DFT results

| compound | symmetry | system | functional | remark | mass-weighted displacement ΔQ between the charge states (+2/+1) [amu^½ Å] | largest displacement of an atom between the charge states (+2/+1) [Å] |
|---|---|---|---|---|---|---|
| bixbyite In2O3 | Ia-3 | Mo on In's site next to a vacancy of In, on the In site with 6 O neighbours at a mean 2.19 Å and the In site with 6 O neighbours at a mean 2.19 Å, net spin 0 μB at charge +2 and 1 μB at charge +1, in a metastable form at charge +1 | DFT (r2SCAN) | one charge is never the lowest (negative U) | 2.21 | 0.24 |